Calculated properties

When monoclinic Li3PaSe4 (space group No. 13) is calculated with r²SCAN, the bulk modulus K is 35 GPa.
We ran r²SCAN on MgGa2 (space group P6/mmm) and found that its bulk modulus K is 59 GPa.
When orthorhombic FeCo7 (space group No. 65) is calculated with r²SCAN, the bulk modulus K is 207 GPa.
When trigonal LaScPd2Ga2 (space group No. 164) is calculated with r²SCAN, the bulk modulus K is 94 GPa.
When Ba2NF (space group Fd-3m) is calculated with r²SCAN, the bulk modulus K is 53 GPa.
When orthorhombic ordered LaSb0.75As0.25 (space group No. 65) is calculated with r2SCAN+rVV10, the bulk modulus K is 60 GPa.
When tetragonal Hf2Al (space group No. 140) is calculated with r²SCAN, the bulk modulus K is 116 GPa.
We ran r2SCAN+rVV10 on ZrP2S8 (space group P-4n2) and found that its bulk modulus K is 18 GPa.